1. the reactant complex of the gas-phase ligand exchange BBr(CH2CH3)2 + Zn(C2H5)2 → B(CH2CH3)3 + Zn(C2H5)Br, singlet: ωB97X-D3(BJ) r(B–Br) of the scissile bond 1.95 Å, Mayer bond order of the B–Br bond broken in the reaction 1.16, r(Zn–C) of the scissile bond 1.97 Å, Mayer bond order of the Zn–C bond broken in the reaction 0.95, boron–carbon distance for the bond that the reaction forms 3.35 Å, Mayer bond order of the new B–C bond made by the reaction 0.00